First-principles data

Crystal & Case & Theory & Remark & Enthalpy at 298 K relative to the separated reactants [kJ/mol] \\
\hline
the reactant complex of the gas-phase ligand exchange InH2(CH3) + AlH3 → InH3 + AlH2(CH3) & singlet & PBE0-D3(BJ)//ωB97X-D3(BJ) & not checked against measurements & -126.9 \\
product complex of the gas-phase abstraction MoCp2Cl2 + H → MoCp2Cl + HCl & S = 1/2 & ωB97M-V//ωB97X-D3(BJ) & not checked against measurements & -180.6 \\
gas-phase adduct of CuI with Si2Cl6 preceding the silylation step that forms Cu(SiCl3) and SiCl3I & multiplicity: singlet & r2SCAN-D4//ωB97X-D3(BJ) & not checked against measurements & -89.3 \\
intermediate of the gas-phase ligand exchange Ni(EtCp)2 + AlCl3 → Ni(EtCp)Cl + Al(EtCp)Cl2 & total spin 1, having the pre-existing bonds as well as the new ones & r2SCAN-D4//ωB97X-D3(BJ) & not checked against measurements & -68.1 \\
reactant-side complex (gas-phase ligand exchange, WH2Cl4 + AlH3 → WH3Cl3 + AlH2Cl) & multiplicity: singlet & PBE0-D3(BJ)//ωB97X-D3(BJ) & not checked against measurements & -120.4 \\
reactant complex of the gas-phase abstraction Rh(EtCp)(chd) + Br → Rh(cyclo[C(CHCH3)CHCHCHCH])(chd) + HBr & doublet; chd: 1,3-cyclohexadiene & PBE0-D3(BJ)//ωB97X-D3(BJ) & not checked against measurements & -107.2 \\
product complex of the gas-phase ligand exchange Zr(N(CH3)2)4 + SiH2Cl2 → Zr(N(CH3)2)3Cl + SiH2ClN(CH3)2 & multiplicity: singlet & PW6B95-D3(BJ)//ωB97X-D3(BJ) & not checked against measurements & -145.8 \\
reactant complex of the gas-phase oxidative addition Ru(tmm)(CO)2 + H2S → RuH(tmm)(SH)(CO)2 & singlet; tmm: trimethylenemethane & PBE0-D3(BJ)//ωB97X-D3(BJ) & not checked against measurements & -111.6 \\
reactant complex of the gas-phase protolysis WH2Cp2 + H2O2 → WH(OOH)Cp2 + H2 & multiplicity: singlet & PW6B95-D3(BJ)//ωB97X-D3(BJ) & not checked against measurements & -32.9 \\
post-abstraction complex for Zn(C2H5)2 + O → Zn(C2H4)(C2H5) + OH (gas phase) & triplet electronic state & PW6B95-D3(BJ)//ωB97X-D3(BJ) & not checked against measurements & -207.2 \\
reactant complex of the gas-phase reaction MoO2(acac)2 + SiH(NH2)3 → MoH(O)2(acac) + Si(NH2)3(OC(CH3)(CHC(O)(CH3))) & singlet; second reactant: a molecular model of a hydride on nitride; surface modeled: silicon nitride; acac: acetylacetonate & r2SCAN-D4//ωB97X-D3(BJ) & not checked against measurements & -30.4 \\
reactant-side complex (gas-phase ligand exchange, RuF5 + SiCl4 → RuClF4 + SiCl3F) & total spin 3/2 & r2SCAN-D4//ωB97X-D3(BJ) & not checked against measurements & -70.1 \\
reactant complex of the gas-phase protolysis Cu(dmap)2 + H2O2 → Cu(dmap)(OOH) + Hdmap & doublet; Hdmap: 1-dimethylamino-2-propanol, dmap: 1-dimethylamino-2-propoxide & r2SCAN-D4//ωB97X-D3(BJ) & not checked against measurements & -65.8 \\
reactant complex of the gas-phase reaction CoCp(CO)2 + Si(OH)(OSiH3)3 → Co(OH)(CO)2 + Si(OSiH3)3(cyclo[CHCHCHCHCH]) & singlet; second reactant: a molecular model of a lone silanol; surface modeled: silica & r2SCAN-D4//ωB97X-D3(BJ) & not checked against measurements & -34.1 \\
product complex of the gas-phase ligand exchange Mo(N(CH3)2)4 + Al(CH3)3 → Mo(N(CH3)2)3(CH3) + Al(N(CH3)2)(CH3)2 & multiplicity: singlet & PBE0-D3(BJ)//ωB97X-D3(BJ) (ωB97X-V for some structures) & not checked against measurements; spin-contaminated & -95.0 \\
reactant complex of the gas-phase reaction HfCpCl3 + Si(OH)3(Si(OH)3) → Hf(Si(OH)3)Cl3 + Si(OH)3(cyclo[CHCHCHCHCH]) & singlet; second reactant: a molecular model of an oxygen vacancy, which is an Si-Si bond; surface modeled: silica & PBE0-D3(BJ)//ωB97X-D3(BJ) & not checked against measurements & -94.5 \\
Al(OH)2F···H2O precursor complex on the gas-phase protolysis pathway to Al(OH)3 + HF & multiplicity: singlet & PW6B95-D3(BJ)//ωB97X-D3(BJ) & not checked against measurements & -98.1 \\
intermediate complex in the ligand exchange MoO2F2 + TiCl4 → MoO2ClF + TiCl3F in the gas phase & 2S+1 = 1, both reactant-side and product-side bonds present & PW6B95-D3(BJ)//ωB97X-D3(BJ) & not checked against measurements & -19.8 \\
the product complex of the gas-phase protolysis Rh(EtCp)(chd) + PH3 → Rh(PH2)(chd) + EtCpH & singlet; EtCpH: 1-ethylcyclopentadiene, chd: 1,3-cyclohexadiene & r2SCAN-D4//ωB97X-D3(BJ) & not checked against measurements & 25.7 \\
reactant-side complex along the gas-phase abstraction path from WOF4 + SiCl3 to WOF3 + SiCl3F & S = 1/2 & PW6B95-D3(BJ)//ωB97X-D3(BJ) & not checked against measurements; strong spin-orbit coupling is left out & -24.7 \\
the reactant complex of the gas-phase ligand exchange ScHBr2 + SiH4 → ScH2Br + SiH3Br & singlet & PW6B95-D3(BJ)//ωB97X-D3(BJ) & not checked against measurements & -40.5 \\
product complex (PC) for the ligand exchange RuHF4(g) + BH3(g) → RuH2F3(g) + BH2F(g) & total spin 3/2 & PBE0-D3(BJ)//ωB97X-D3(BJ) & not checked against measurements & -67.6 \\
reactant complex of the gas-phase reaction Ru(cymene) + C6H5OH → RuH(OC6H5)(cymene) & triplet; second reactant: a molecular model of a phenolic hydroxyl; surface modeled: an oxidised carbon mask, or a resist; cymene: p-cymene & ωB97M-V//ωB97X-D3(BJ) (ωB97X-V for some structures) & not checked against measurements & -105.0 \\
reactant complex of the gas-phase abstraction Rh(EtCp)(CO)2 + OH → Rh(cyclo[C(CH2CH2)CHCHCHCH])(CO)2 + H2O & S = 1/2 & ωB97M-V//ωB97X-D3(BJ) & not checked against measurements & -73.7 \\
Ta(CH3O)Br4···CH3OH precursor complex on the gas-phase protolysis pathway to Ta(CH3O)2Br3 + HBr & multiplicity: singlet & PW6B95-D3(BJ)//ωB97X-D3(BJ) & not checked against measurements & -87.8 \\
intermediate of the gas-phase oxidative addition Rh(Me-amd)(CO) + H2S → RhH(Me-amd)(SH)(CO) & singlet, with both the old and the new bonds; Me-amd: N,N'-dimethylacetamidinate & PW6B95-D3(BJ)//ωB97X-D3(BJ) & not checked against measurements & -100.0 \\
product complex of the gas-phase abstraction Cu(dmap)2 + OH → Cu(CH3N(CH3)CHCH(CH3)O)(dmap) + H2O & singlet; dmap: 1-dimethylamino-2-propoxide & PBE0-D3(BJ)//ωB97X-D3(BJ) & not checked against measurements & -190.9 \\
BBr3···CH3SH precursor complex on the gas-phase protolysis pathway to BBr2SCH3 + HBr & multiplicity: singlet & ωB97M-V//ωB97X-D3(BJ) & not checked against measurements & -48.1 \\
TaF5···CH3SH precursor complex on the gas-phase protolysis pathway to Ta(CH3S)F4 + HF & multiplicity: singlet & PW6B95-D3(BJ)//ωB97X-D3(BJ) & not checked against measurements & -77.8 \\
the product complex of the gas-phase abstraction Al(CH3)2Cl + NH2 → Al(CH2)(CH3)Cl + NH3 & doublet & PBE0-D3(BJ)//ωB97X-D3(BJ) & not checked against measurements & -145.5 \\
product complex (PC) for the ligand exchange SiCl3CH2CH3(g) + Zn(C2H5)2(g) → SiCl2(CH2CH3)2(g) + Zn(C2H5)Cl(g) & multiplicity: singlet & ωB97M-V//ωB97X-D3(BJ) & not checked against measurements & -114.6 \\
intermediate in the insertion reaction CoCl2 + SiF2 → Co(SiClF2)Cl in the gas phase & quartet, with both the old and the new bonds & r2SCAN-D4//ωB97X-D3(BJ) & not checked against measurements & -109.1 \\